With HSE06 (partly with r²SCAN force constants) + T-matrix and Boltzmann transport, we obtain for carbon-site cadmium in zinc-blende silicon carbide (defect density 1e20 cm-3, +1 charge state, 3 unpaired spins, 300 K, BTE-RTA, electron-phonon scattering not included) (remark: the same calculation in r2SCAN missed its lab check on dopants that give free carriers; the defect's scattering is probably a little low; leaves out scattering by the defect's spin or reorientation; may not be converged in the phonon mesh; from a small supercell, whose images affect the defect strongly) a vibrational frequency below which modes carry 50% of the phonon heat flux of 4.7 THz and a MFP below which phonons contribute 50% of the lattice thermal conductivity of 240 nm.